Simulation summary

CO2 adsorption complex on Si0.5Ge0.5(100)-(2x1) at an chlorine coverage of one atom per dimer atom, non-dissociative adsorption, θ = 0.82 nm⁻² by r2SCAN+rVV10 (remark: one random arrangement of the alloy) => E_def(surface) 0.00 eV, deformation energy of the adsorbate 0.00 eV, adsorbate-surface interaction energy relative to the deformed fragments -0.15 eV, dispersion component of the adsorption energy from the nonlocal correlation functional -0.09 eV, zero-point energy change upon adsorption (ΔZPE) 0.01 eV, maximum harmonic frequency of the adsorbate 2407 cm^-1
Hf(NEt2)4 adsorbed on β-Si3N4(0001) with 6.0 NH2 and 6.0 NH per nm², non-dissociative adsorption, θ = 0.67 nm⁻² by r2SCAN+rVV10 => E_def(surface) 0.02 eV, deformation energy of the adsorbate 0.19 eV, adsorbate-surface interaction energy relative to the deformed fragments -1.18 eV, dispersion component of the adsorption energy from the nonlocal correlation functional -0.81 eV
H2S/TaC(100) adsorption system with a bare substrate, non-dissociative adsorption, θ = 0.78 nm⁻² by r2SCAN+rVV10 => E_def(surface) 0.08 eV, deformation energy of the adsorbate 0.00 eV, adsorbate-surface interaction energy relative to the deformed fragments -0.87 eV, dispersion component of the adsorption energy from the nonlocal correlation functional -0.21 eV, zero-point energy change upon adsorption (ΔZPE) 0.07 eV, maximum harmonic frequency of the adsorbate 2629 cm^-1
RuCp2 adsorbed on Si(100)-(2×1), with one Cl on each dimer atom, coverage 0.85 per nm², intact by r2SCAN+rVV10 => E_def(surface) 0.00 eV, deformation energy of the adsorbate 0.00 eV, adsorbate-surface interaction energy relative to the deformed fragments -0.54 eV, dispersion component of the adsorption energy from the nonlocal correlation functional -0.38 eV
SO2 adsorbed on bare TiSi2(001), Strukturbericht type C54, non-dissociative adsorption, θ = 0.64 nm⁻² by r2SCAN+rVV10 (remark: the thin slab distorts; the surface is metastable, as it has a lower form; at best metastable, as a reacted form is lower in r2SCAN+rVV10) => E_def(surface) 0.21 eV, deformation energy of the adsorbate 1.40 eV, adsorbate-surface interaction energy relative to the deformed fragments -5.06 eV, dispersion component of the adsorption energy from the nonlocal correlation functional -0.27 eV, zero-point energy change upon adsorption (ΔZPE) 0.03 eV, maximum harmonic frequency of the adsorbate 882 cm^-1
SiH(NMe2)3 adsorbed on Ir(111), with a quarter layer of O in fcc hollows (2×2), non-dissociative adsorption, θ = 0.98 nm⁻² by r2SCAN+rVV10 (remark: at best metastable, as a reacted form is lower in r2SCAN+rVV10) => E_def(surface) 0.11 eV, deformation energy of the adsorbate 0.51 eV, adsorbate-surface interaction energy relative to the deformed fragments -2.71 eV, dispersion component of the adsorption energy from the nonlocal correlation functional -0.91 eV
XeF2 adsorbed on α-cristobalite SiO2(101) with 4.9 single silanols per nm², coverage 0.61 per nm², intact by r2SCAN+rVV10 (remark: at best metastable, as a reacted form is lower in r2SCAN+rVV10) => E_def(surface) 0.11 eV, deformation energy of the adsorbate 0.00 eV, adsorbate-surface interaction energy relative to the deformed fragments -0.74 eV, dispersion component of the adsorption energy from the nonlocal correlation functional -0.20 eV, zero-point energy change upon adsorption (ΔZPE) 0.02 eV, maximum harmonic frequency of the adsorbate 514 cm^-1
adsorbed C2H4 on bare Cu(111), non-dissociative adsorption, θ = 1.14 nm⁻² by r2SCAN+rVV10 => E_def(surface) 0.09 eV, deformation energy of the adsorbate 0.20 eV, adsorbate-surface interaction energy relative to the deformed fragments -0.92 eV, dispersion component of the adsorption energy from the nonlocal correlation functional -0.26 eV, zero-point energy change upon adsorption (ΔZPE) 0.03 eV, maximum harmonic frequency of the adsorbate 3201 cm^-1
O3 adsorbate on a bare m-HfO2(001) slab, non-dissociative adsorption, θ = 0.95 nm⁻² by r2SCAN+rVV10 (remark: the surface is metastable, as it has a lower form; at best metastable, as a reacted form is lower in r2SCAN+rVV10; a bond of the surface opens) => E_def(surface) 3.24 eV, deformation energy of the adsorbate 1.12 eV, adsorbate-surface interaction energy relative to the deformed fragments -6.24 eV, dispersion component of the adsorption energy from the nonlocal correlation functional -0.24 eV, zero-point energy change upon adsorption (ΔZPE) 0.06 eV, maximum harmonic frequency of the adsorbate 989 cm^-1
adsorbed CH3F on bare Mo(110), non-dissociative adsorption, θ = 0.89 nm⁻² by r2SCAN+rVV10 => E_def(surface) 0.04 eV, deformation energy of the adsorbate 0.02 eV, adsorbate-surface interaction energy relative to the deformed fragments -0.52 eV, dispersion component of the adsorption energy from the nonlocal correlation functional -0.18 eV, zero-point energy change upon adsorption (ΔZPE) 0.03 eV, maximum harmonic frequency of the adsorbate 3156 cm^-1
SiH2(NHtBu)2 adsorbed on 4H-SiC(0001), with one OH on each top Si atom, non-dissociative adsorption, θ = 0.56 nm⁻² by r2SCAN+rVV10 (remark: an idealized termination) => E_def(surface) 0.01 eV, deformation energy of the adsorbate 0.03 eV, adsorbate-surface interaction energy relative to the deformed fragments -0.73 eV, dispersion component of the adsorption energy from the nonlocal correlation functional -0.51 eV
atomic O adsorbed on bare bixbyite In2O3(111), at an adsorbate coverage of 0.56 per square nanometre by r2SCAN+rVV10 (remark: a bond of the surface opens) => E_def(surface) 1.07 eV, adsorbate-surface interaction energy relative to the deformed fragments -3.28 eV, dispersion component of the adsorption energy from the nonlocal correlation functional -0.09 eV, zero-point energy change upon adsorption (ΔZPE) 0.08 eV, maximum harmonic frequency of the adsorbate 881 cm^-1
TiN(111) with 1 ML O on the next N sites, H on 1/3 of the O, and adsorbed HfF4, non-dissociative adsorption, θ = 1.08 nm⁻² by r2SCAN+rVV10 (remark: an idealized termination) => E_def(surface) 0.40 eV, deformation energy of the adsorbate 0.78 eV, adsorbate-surface interaction energy relative to the deformed fragments -3.06 eV, dispersion component of the adsorption energy from the nonlocal correlation functional -0.34 eV, zero-point energy change upon adsorption (ΔZPE) 0.03 eV, maximum harmonic frequency of the adsorbate 664 cm^-1
SiHCl3 adsorbed on a freestanding MoS2 monolayer with one S vacancy per 16 top-layer S sites, non-dissociative adsorption, θ = 0.72 nm⁻² by r2SCAN+rVV10 => E_def(surface) 0.00 eV, deformation energy of the adsorbate 0.00 eV, adsorbate-surface interaction energy relative to the deformed fragments -0.42 eV, dispersion component of the adsorption energy from the nonlocal correlation functional -0.31 eV, zero-point energy change upon adsorption (ΔZPE) 0.01 eV, maximum harmonic frequency of the adsorbate 2303 cm^-1
RuCp2 adsorbed on fluorinated α-Al2O3(0001), with 15.3 bridging F per nm², non-dissociative adsorption, θ = 0.73 nm⁻² by r2SCAN+rVV10 => E_def(surface) 0.00 eV, deformation energy of the adsorbate 0.00 eV, adsorbate-surface interaction energy relative to the deformed fragments -0.42 eV, dispersion component of the adsorption energy from the nonlocal correlation functional -0.35 eV
WOCl4 adsorbed at the hydroxylated (001) surface of anatase TiO2, with a terminal OH density of 4.7 nm⁻², non-dissociative adsorption, θ = 0.78 nm⁻² by r2SCAN+rVV10 (remark: the real surface's reconstruction is left out) => E_def(surface) 2.20 eV, deformation energy of the adsorbate 1.84 eV, adsorbate-surface interaction energy relative to the deformed fragments -5.25 eV, dispersion component of the adsorption energy from the nonlocal correlation functional -0.63 eV, zero-point energy change upon adsorption (ΔZPE) 0.03 eV, maximum harmonic frequency of the adsorbate 953 cm^-1